DFT results

ωB97M-V/SMD//B3LYP-D4 with 12 explicit outer waters run on Ca(C₅H₇O₂)(H₂O)₅⁺ (aq), pentagonal bipyramidal, singlet, ligand bound by 2 carbonyl O; ligand, in any protonation state: acetylacetonate finished: total intrinsic atomic orbital charge on the outer waters = 0.25 e
r²SCAN+rVV10//rev-vdW-DF2 run on Al(CH₃)₃* + RhCl(CO)₂* → Al(CH₃)₃Cl* + Rh(CO)₂* on Rh(111) (remark: this method puts whole depositions too far uphill; a pose with a barely broken bond is lower; the slab's lower magnetic state isn't used) finished: reaction energy (each species adsorbed separately) = 1.25 eV
scalar-relativistic Hartree-Fock run on isolated neutral Rh–Ba diatomic system, lowest electronic state found, relative to the separate atoms (remark: not checked against measurements) finished: interaction energy (1.4 Å apart) = 42.37 eV, interaction energy (1.5 Å apart) = 26.34 eV, interaction energy (1.6 Å apart) = 16.17 eV, interaction energy (1.8 Å apart) = 5.886 eV, interaction energy (2 Å apart) = 2.269 eV, interaction energy (2.2 Å apart) = 1.229 eV
optB88-vdW//rev-vdW-DF2 run on the reaction Al(C2H5)(EtCp)* → Al(C2H5)* + (EtCp)* on Al/Ni-terminated NiAl(110) (remark: the same calculation in rev-vdW-DF2 missed its lab check) finished: activation barrier from the adsorbed reactant = 0.42 eV
DD-PBE0 on HSE06 geometries run on diamond cubic Si [No. 227], Cr_Si, charge 0, spin 1, about Td symmetry, nucleus: Si with 4 Si at 2.35 to 2.36 Å, 3.87 Å from the atom with the most spin, mean of 12 alike (remark: may be spin-contaminated; the isotropic part lacks core polarization) finished: isotropic ²⁹Si hyperfine coupling a = -7.91 MHz, axial ²⁹Si hyperfine coupling b (A∥ = a + 2b) = 0.08 MHz
rev-vdW-DF2 run on surface reaction CH₂CH_ads → CH₂C_ads + H_ads on single-crystal Pt(111) finished: C-H distance in the transition state (breaking bond) = 1.41 Å, magnitude of the transition state's imaginary frequency (rigid slab) = 564 cm-1, net Bader charge on the adsorbate in the transition state = -0.07 e, zero-point correction to the forward barrier = -0.11 eV
r²SCAN+rVV10 run on CuCl(110) slab, ligand transfer Cl* + CF3COOH → CF3COO* + HCl, which hands CF3COO to a top Cu atom (originally bonded to 3 Cl), 1.60 nm² cell (remark: this method missed its lab check on barriers; a higher saddle may lie on the way; no saddle was found; the ligand ends on another atom; the whole slab distorted, so it may not be the real surface) finished: overall barrier (largest rise from any state to a later one, desorption included) = 1.29 eV
PBEsol + Boltzmann transport with a constant mean free path run on LaOsSi₃ [No. 107], r2SCAN structure (remark: the same calculation in r2SCAN missed its lab check) finished: apparent carrier density from the size of the mean Hall coefficient at 295 K = 4.87 ×10²² cm⁻³, Hall mobility at 295 K per nm of mean free path = 0.728 cm²/(V s)
DFT (r2SCAN) run on amorphous In-Ga-Zn-O (In:Ga:Zn = 4:2:3), O atom (bonded to 3 In; 3.31 Å from the defect) at interstitial H (charge -1; as H on metal; nearest metals Zn at 1.7 Å, Zn at 1.8 Å, In at 2.4 Å, In at 3.2 Å and Ga at 3.2 Å) (remark: such values missed their lab check; a learned potential made the glass; usually not the lowest form at this charge; includes a lasting rearrangement of the glass) finished: quadrupole coupling C_Q of ¹⁷O = 5.60 MHz, field-gradient asymmetry η = 0.32
scalar-relativistic r²SCAN run on isolated neutral Be–Be atom pair, lowest electronic state found finished: highest occupied orbital energy (0.05 Å apart) = -9.46 eV, highest occupied orbital energy (0.07 Å apart) = -10.92 eV, highest occupied orbital energy (0.1 Å apart) = -10.99 eV, highest occupied orbital energy (0.125 Å apart) = -10.54 eV, highest occupied orbital energy (0.15 Å apart) = -10.13 eV, highest occupied orbital energy (0.2 Å apart) = -9.61 eV
DFT (r2SCAN) run on amorphous form of InGaZnO₄, In atom (with a share of the trapped electrons; neighbours O at 2.13, 2.19, 2.38 and 2.61 Å; nearest metal Zn at 2.94 Å; 2.87 Å from the defect) at interstitial H (charge -1; as a hydroxyl; nearest metals Ga at 2.4 Å, Ga at 2.6 Å, Zn at 2.9 Å, In at 2.9 Å and Zn at 3.0 Å) (remark: not checked against measurements; a learned potential made the glass; it may ionize in a larger cell; metals trap two of the electrons, and in HSE06 such forms are almost never as stable as charge +1; includes a lasting rearrangement of the glass; without the cell's charged background, about 0.2 eV higher per unit of positive charge; with the core hole its sign may differ) finished: initial-state In 1s binding-energy shift (relative to its element's mean in the defect-free film) = 0.31 eV, initial-state In 1s binding-energy shift (relative to the same atom without the defect) = 0.05 eV
DFT (r2SCAN) run on low quartz (SiO₂), Ge_Si–Hᵢ center, charge -1, C1 symmetry (remark: the structure may be metastable in r2SCAN) finished: bond length H-O (at the defect) = 0.984 Å, distance H···O (to the nearest acceptor that the defect's H faces) = 1.634 Å, net spin moment = 0 μB
DFT (r2SCAN) run on amorphous In-Ga-Zn-O (In:Ga:Zn = 2:2:1), O atom (bonded to 2 In and 2 Ga; to 2 In and 1 Ga without the defect; 3.28 Å from the defect) at interstitial H (charge +1; as a hydroxyl; nearest metals Ga at 2.3 Å, Ga at 2.4 Å, Ga at 2.6 Å, Zn at 2.7 Å and In at 2.7 Å) (remark: not checked against measurements; a learned potential made the glass; without the cell's charged background, about 0.2 eV higher per unit of positive charge; with the core hole its sign may differ) finished: initial-state O 1s binding-energy shift (relative to its element's mean in the defect-free film) = 0.83 eV, initial-state O 1s binding-energy shift (relative to the same atom without the defect) = 0.48 eV
DFT (r2SCAN) run on amorphous Ga2O3, O atom (bonded to 3 Ga at 1.82 to 2.00 Å), defect-free, quenched sample 4 (remark: such values missed their lab check; a learned potential made the glass) finished: quadrupole coupling C_Q of ¹⁷O = 3.87 MHz, field-gradient asymmetry η = 0.85
DFT (r2SCAN) run on the Σ59 (553)[1-10] symmetric tilt grain boundary in rock-salt HfN (remark: not checked against measurements; a lower structure may exist; may depend on the cell's size) finished: grain boundary energy = 1.737 J/m², excess volume per area = 0.51 Å
r²SCAN+rVV10 run on SiH₄ adsorbate on a clean GaN(101̄0) substrate, coverage 1.01 per nm², reacted: split into SiH3 (on N) and H (on Ga), 1 Si-H bond opened (remark: not checked against measurements; other products may be lower) finished: reactive adsorption energy from the gas (negative if exothermic) = -2.53 eV
rev-vdW-DF2 run on CsCl-type RuSi(110) slab with one B-for-Ru substitution 4.2 Å below its Ru/Si-terminated surface, B relaxes off the site finished: height of B above the clean surface's top atoms = -3.23 Å, displacement of B from the lattice site = 1.90 Å, distance from B to the nearest Si = 1.88 Å, distance from B to the nearest Ru = 2.13 Å, Bader charge of B = -1.21 e, largest displacement of a host atom = 0.48 Å
rev-vdW-DF2//r²SCAN+rVV10 run on CF2 adsorbed on a free monolayer of WSe2, coverage 0.66 per nm², intact (remark: not checked against measurements) finished: adsorption energy (negative if bound) = -0.16 eV
ωB97M-V//r²SCAN+rVV10 run on LaF₃(0001) slab, reaction La* + 3 F* + CH3SH(g) → La vacancy + LaF2(SCH3)(g) + HF(g) at a top La atom (originally bonded to 9 F), 1.33 nm² cell (remark: r2SCAN+rVV10 missed its lab check on which materials etch) finished: overall reaction energy per atom removed = 7.48 eV
PBEsol on r²SCAN geometries run on TiAl₃ [No. 139], Ga_Al, the lowest of the inequivalent sites, rich limits set by the pure elements or spontaneous vacancies, ignoring other compounds (remark: not checked against measurements) finished: solution energy (Ti-rich, Ga from bulk Ga) = -0.65 eV, solution energy (Al-rich, Ga from bulk Ga) = -0.11 eV
harmonic transition-state theory on r²SCAN+rVV10//rev-vdW-DF2 run on the reaction MoCl5* + H* → MoCl4* + HCl* on Mo(110) precovered with 10.7 H per nm², 1.12 nm² cell (remark: the same calculation in rev-vdW-DF2 missed its lab check on clean surfaces' barriers; the layer rearranges into a higher form than its reference, and a lower one may exist; an adsorbed state may be short-lived; it may split as it lands; a ligand has nearly left the adsorbed molecule; only an estimate, as no saddle converged; may be too fast, as any rise to the separated fragments isn't counted) finished: log10 of the forward rate constant in s⁻¹ (200 °C, per site at unit coverages) = -7.9, log10 of the forward rate constant in s⁻¹ (300 °C, per site at unit coverages) = -4.2, log10 of the forward rate constant in s⁻¹ (400 °C, per site at unit coverages) = -1.6
a collision-limit estimate on r²SCAN-D4//PBE0-D3(BJ) run on gas-phase reaction Ge(OSiMe3)4 → Ge(OSiMe3)3 + OSiMe3 (remark: not checked against measurements) finished: log10 of an upper bound on the high-pressure rate constant in s⁻¹ (200 °C) = -28.0, log10 of an upper bound on the high-pressure rate constant in s⁻¹ (300 °C) = -19.5, log10 of an upper bound on the high-pressure rate constant in s⁻¹ (400 °C) = -13.5
r²SCAN+rVV10 run on monoclinic ZrO₂ (P21/c) with compensating vacancies on 1.56% of the O sites and 6.25 cat.% La successively filling adjacent cation planes perpendicular to the b axis of the polar phase, stress-free, Zr30La2O63 cell finished: mean static permittivity (at fixed strain) = 20.8, lowest principal static permittivity (at fixed strain) = 17.4, middle principal static permittivity (at fixed strain) = 21.8, highest principal static permittivity (at fixed strain) = 23.1
RPBE//rev-vdW-DF2 run on the reaction TiCl4(g) + 8 SiHCl3(g) → TiSi2(s) + 4 SiCl4(g) + 2 SiCl2(g) + 8 HCl(g) (remark: this method missed its lab check, putting depositions too far uphill) finished: electronic reaction energy = 9.06 eV, reaction free energy with each gas at 1 bar (200 °C) = 5.91 eV, reaction free energy with each gas at 1 bar (300 °C) = 5.30 eV, reaction free energy with each gas at 1 bar (400 °C) = 4.69 eV
harmonic transition-state theory on optB88-vdW//rev-vdW-DF2 run on reaction Cu(C2H5)* + H* → Cu* + C2H6* on Al-terminated θ-CuAl2(001) (remark: the same calculation in rev-vdW-DF2 missed its lab check on barriers; the surface itself rearranges) finished: log10 of the backward rate constant in s⁻¹ (300 °C, per site at unit coverages) = 2.5
PBE0-D3(BJ)//ωB97X-D3(BJ) run on the gas-phase dissociative ionization e⁻ + Zn(CH2SiMe3)Cl → Zn(CH2SiMe3) + Cl⁺ + 2 e⁻ (remark: not checked against measurements) finished: thermochemical threshold energy at 0 K = 17.58 eV
transition-state theory on rev-vdW-DF2//r²SCAN+rVV10 (no better than guessing on published processes) run on bare Cu(111) versus β-Si3N4(0001) with 6.0 OH and 6.0 NH per nm², initial uptake of Hf(NO3)4 with no inhibitor, precursor at 10 Pa (remark: this method missed its lab check on sticking probabilities; first steps on ideal surfaces, not a film's selectivity; the slab has a lower form; this approach missed its lab check on selectivity; uptake on Cu(111) may be too high; uptake on hydroxylated Si3N4 may be too high) finished: log10 of the uptake rate on Cu(111) over that on hydroxylated Si3N4 (250 °C) = 3.1, log10 of the uptake rate on Cu(111) over that on hydroxylated Si3N4 (350 °C) = 3.7
DFT (r2SCAN) run on Co atom at the [12̄10]-axis symmetric tilt grain boundary on the (101̄2) plane of hcp Ru, substituting for Ru 1.9 Å from the boundary plane, one solute atom per 0.69 nm² (remark: this method missed its lab check) finished: segregation energy from a substitutional site in bulk Ru (negative if bound) = -0.21 eV
DFT (r2SCAN) run on In-Ga-O in the amorphous phase (In:Ga at. ratio 1:1), O atom (neighbours In at 2.17 Å (which has 5 O), In at 2.20 Å (5 O), In at 2.31 Å (7 O), In at 2.33 Å (6 O); 3.06 Å from the defect) at an O vacancy (charge +1; the missing O was bonded to 3 In and 1 Ga; nearest metals In at 2.1 Å, In at 2.2 Å, In at 2.5 Å, Ga at 3.2 Å and Ga at 3.2 Å) (remark: a learned potential made the glass; this form is never the stable one in HSE06) finished: net s spin on the atom (in its PAW sphere) = 0.005 electrons, net p spin on the atom (in its PAW sphere) = 0.033 electrons
hybrid DFT (HSE06) run on tetragonal polymorph of Hf₀.₅Zr₀.₅O₂ (P42/nmc) with germanium replacing 25% of the host cations, stress-free, one quasi-random Hf12Zr12Ge8O64 cell (remark: not checked against measurements; the tetragonal cell is distorted, and is tetragonal only on average) finished: theoretical band gap (counting any defect levels) = 5.4 eV
PBE0-D3(BJ)//ωB97X-D3(BJ) run on gas-phase dissociative ionization e⁻ + Ir(MeCp)(cod) → Ir(MeCp)⁺ + cod + 2 e⁻, cod: 1,5-cyclooctadiene (remark: not checked against measurements) finished: thermochemical threshold energy at 0 K = 11.58 eV
PBE0-D3(BJ)//ωB97X-D3(BJ) run on the gas-phase dissociative ionization e⁻ + VO(OH)3 → V(OH)3 + O⁺ + 2 e⁻ (remark: not checked against measurements) finished: thermochemical threshold energy at 0 K = 19.64 eV